r²SCAN ΔSCF run on monoclinic hafnium oxide, S_O, charge +2, on the O site with 3 Hf at 2.04 to 2.14 Å, atom: Hf with 6 O at 2.02 to 2.27 Å and 1 S at 2.49 Å, 2.3 Å from the defect (remark: such values missed their lab check, which had only other elements; the frozen core may make Hf's shifts 10 to 20% too large) finished: EB(Hf 4f) − EB(Hf 4f, perfect crystal) = 0.40 eV, initial-state Hf 4f binding-energy shift with respect to the pristine crystal = 0.56 eV, screening contribution to the Hf 4f binding-energy shift with respect to the pristine crystal = -0.16 eV
r²SCAN ΔSCF on HSE06 geometries run on amorphous HfO2 on amorphous SiO2, Hf atom (bonded to 5 O at 1.90 to 2.14 Å; 2.4 Å from the defect's centre; 0.6 Å into the amorphous HfO2 from the interface) at an O vacancy (charge +2; 2.7 Å into the amorphous HfO2 from the interface) in a stack (remark: atoms' shifts narrowly missed their lab check; one small model of the interface; includes a wider rearrangement of the stack; the frozen core made Hf's shifts 21% too large in test molecules) finished: Hf 4f binding energy shift relative to the average inside the defect-free amorphous HfO₂ = 0.67 eV